Calculated properties

Sr3Co2O4Cl2 (#139), (1 0 1) surface, 11.4 Å thick film; r2SCAN; total magnetic moment per atom: 0.5 μB per atom
rock-salt NpS, (0 0 1) surface, 10.8 Å thick film; PBEsol; total magnetic moment per atom: 2.0 μB per atom
Fe2RuIr8 (#12); r2SCAN (remark: not the ground state); total magnetic moment per atom: 0.5 μB per atom
SrMn2F6 (C2/m), (010) surface, 4.1 Å film; PBEsol (remark: not the ground state); total magnetic moment per atom: 1.1 μB per atom
TiMnIrSn (#216), (1 1 0) surface, 8.7 Å thick film; LDA; total magnetic moment per atom: 0.8 μB per atom
Co3Ni (#166), (11-20) surface, 4.9 Å thick film; r2SCAN; total magnetic moment per atom: 1.6 μB per atom
NaLiCuF6 (#149), (11-20) surface, 7.5 Å thick film; PBEsol (remark: doubtful: this method may have relaxed the cell to another structure than the given one); total magnetic moment per atom: 0.1 μB per atom
MnFe2Ga (#71); HISS; total magnetic moment per atom: 2.3 μB per atom
NaReF6 (#225), (1 1 0) surface, 8.9 Å thick film; PBEsol; total magnetic moment per atom: 0.2 μB per atom
CaFe3O4 (#221); rSCAN; total magnetic moment per atom: 1.5 μB per atom
BaLaCo2O5 (P4/mmm); r2SCAN; total magnetic moment per atom: 0.7 μB per atom
MnAl (#141), (1 0 1) surface, 9.9 Å thick film; AM05; total magnetic moment per atom: 1.4 μB per atom